Computed values

When the manganese hafnium tantalum nitride MnHf2TaN5 (space group Cmcm) is calculated with r2SCAN meta-GGA, the formation enthalpy is -1.3 eV per atom.
When the tungsten iron silicide WFeSi2 (space group P-6m2) is calculated with r2SCAN meta-GGA, the formation enthalpy is 0.0 eV per atom.
When the potassium barium chloride K3BaCl5 (space group Pmm2) is calculated with r2SCAN meta-GGA, the formation enthalpy is -2.4 eV per atom.
When the calcium yttrium nickel nitride CaY5Ni2N6 (space group P4mm) is calculated with DFT (PBEsol), the formation enthalpy is -1.4 eV per atom.
When the calcium manganese germanide CaMn3Ge (space group I4/mmm) is calculated with r2SCAN meta-GGA, the formation enthalpy is -0.3 eV per atom.
We ran r²SCANh on CsCl-type cesium iodide (space group Pm-3m) and found that its formation enthalpy is -1.8 eV per atom. Experimentally, it has a formation enthalpy of -83.9 kcal/mol (298 K).
We ran r²SCAN+U on the strontium cobalt oxide SrCo2O4 (space group Pmmn) (without spin polarization) and found that its formation enthalpy is -1.8 eV per atom.
When VSbO4 (space group I41md) is calculated with r²SCAN+U, the formation enthalpy is -2.1 eV per atom.